compound	symmetry	system	method	remark	result
B3PAsSb	Cm	-	PBEsol	doubtful	static dielectric constant ε_0 10.9
RhPdSrGe2	P4/nmm	neutral antisite germanium on the rhodium sublattice, 30-atom cell, from the pure elements	r²SCAN+SOC	doubtful: it includes the strain energy of another functional's geometry	energy of formation 1.83 eV
tI32-BaGe3	-	substitutional lanthanum on the barium site (12-fold site), 1 in 8	HSEsol	-	density of states N(E) averaged over approximately E_F ± 0.4 eV 0.330 states/eV per atom
Sr3Au2Al7	R-3m	-	optB88-vdW	doubtful: it includes the strain energy of another functional's geometry	ΔE_f -0.48 eV per atom
Pd3Ni5Ge4	Pm	-	PBEsol	-	density of states N(E) averaged over approximately E_F ± 0.4 eV 0.498 states/eV per atom
PdFe5	P2/m	-	PBEsol	-	longitudinal sound velocity v_l (polycrystalline) 5.821 km s⁻¹; transverse wave speed c_T in a polycrystalline solid 2.940 km s⁻¹; Debye characteristic temperature from elastic data 429.1 K
CuPt3(110)	P4/mmm	3.9 Å film	r2SCAN	doubtful	density of states N(E) averaged over approximately E_F ± 0.2 eV 1.605 states/eV per atom
strontium tungstate (SrWO4)	Cmc2_1	(110) surface, 11.2 Å film	PBEsol	-	surface energy per unit area 0.60 J/m^2
MgBeSi2As2P2	C2	-	HSE03	-	ΔE_mix vs. I-4 MgBeSi2As4 and I-4 MgBeSi2P4 6.342 meV atom⁻¹
monoclinic vanadium ditelluride	-	-	HSE06+D3(BJ)	-	density of states N(E) averaged over approximately E_F ± 0.2 eV 0.257 states/eV per atom; spin polarization around the Fermi energy -13.76 %; largest single-site spin moment (m_max) 2.174 Bohr magnetons
CoMoNbTi(100)	Imm2	9.6 Å film	PBEsol	-	WF 4.07 eV
Al2NP	Cm	-	TASK	-	electron effective mass 0.38 m₀